First-principles data

When RbKAgP (P2_1/m) is calculated with r²SCAN+rVV10, the average electron effective mass is 0.40 m_e.

When Fe2(TeO3)Cl2 (P2_1/m) is calculated with r²SCAN+U+rVV10, the average electron effective mass is 2.00 m_e.

We ran r²SCAN+rVV10 on Cu3NbTe3Se (R3m) and found that its average electron effective mass is 1.00 m_e.

When MgHfIrAl (F-43m) is calculated with r2SCAN meta-GGA, the average electron effective mass is 1.30 m_e.

We ran r2SCAN meta-GGA on ThTi2O6 (C2/m) and found that its average electron effective mass is 2.30 m_e.

We ran r2SCAN meta-GGA on beta-GaAlO3 and found that its average electron effective mass is 0.36 m_e.

When Rb3SmDy2Se6 (C2/m) is calculated with r²SCAN+rVV10, the average electron effective mass is 0.52 m_e.

When Cd2TeS (P-4m2) is calculated with r²SCAN+rVV10, the average electron effective mass is 0.12 m_e.